* 4H-SiC in P63mc, Cr on Si's site, 4H polytype, charge -1, spin 3/2, on the quasi-cubic site of Si, about Cs symmetry, nucleus: C with 3 Si at 1.85 to 1.86 Å and 1 Cr at 2.02 Å, 2.02 Å from the atom with the most spin: HSE06 ¹³C Fermi contact term a -17.2 MHz, dipolar ¹³C hyperfine coupling constant T (A∥ = a$_{iso}$ + 2T) 0.62 MHz, net spin within the atom's Voronoi cell -0.033 electrons, net s-electron spin within the atom's projector augmented-wave sphere -0.008 electrons, p-projected spin magnetization within the atom's PAW sphere -0.040 electrons